1. ordered Hf0.5Zr0.5O2 (space group Pc), complex of a tantalum substitutional on hafnium and a strontium substitutional on hafnium, polar orthorhombic phase, Hf and Zr in alternate (001) planes, charge 0, spin 1/2, about C1 symmetry, nucleus: Zr with 7 O at 2.01 to 2.33 Å, 2.1 Å from the atom with the most spin: r²SCAN on HSE06 geometries (remark: this charge is never the stable one; the isotropic part lacks core polarization; in a test radical the isotropic part was over 25% off the all-electron value) Zr-91 spin-dipolar hyperfine constant A_dip (A∥ = A_iso + 2A_dip) 0.77 MHz
2. monoclinic ZrO2 (space group P2_1/c), ruthenium substitutional on zirconium, charge +2, spin 1, about C1 symmetry, nucleus: Zr with 7 O at 2.04 to 2.27 Å, 3.45 Å from the atom with the most spin: DFT-HSE06 (remark: hardly checked against measurements for such a metal; the ground state is unsure; the isotropic part lacks core polarization) Zr-91 spin-dipolar hyperfine constant A_dip (A∥ = A_iso + 2A_dip) -1.06 MHz